Calculated properties

At the PBE+D3(BJ) level, an ultrathin sheet of indium monoantimonide in P4/nmm (1 layer) (remark: doubtful: the k-mesh, or the interpolation on it, may be too coarse) shows a density of states within about 0.2 eV of the Fermi level of 0.212 states/eV per atom. According to LDA, the rutile-type ruthenia(0 0 1) surface (7.7 Å film) has a density of states within about 0.2 eV of the Fermi level of 0.506 states/eV per atom. At the LDA level, the W3Re(0 1 0) surface in Immm (8.9 Å film) shows a density of states within about 0.2 eV of the Fermi level of 0.988 states/eV per atom. According to PBE, a (001) thin film of AgCuSn (about 13 Å thick) has a density of states within about 0.2 eV of the Fermi level of 0.453 states/eV per atom. According to WC, the AuCuSn2(10-10) surface in P-3m1 (11.0 Å film) has a density of states within about 0.2 eV of the Fermi level of 0.471 states/eV per atom. At the RPBE level, monoclinic cobalt monogermanide in C2/m shows a density of states within about 0.2 eV of the Fermi level of 0.580 states/eV per atom. According to r2SCAN, MgYTl in P-62m (remark: doubtful) has a density of states within about 0.2 eV of the Fermi level of 0.147 states/eV per atom. At the PBEsol level, the rock-salt yttrium monoarsenide(0 0 1) surface in Fm-3m (17.5 Å film) shows a density of states within about 0.2 eV of the Fermi level of 0.105 states/eV per atom.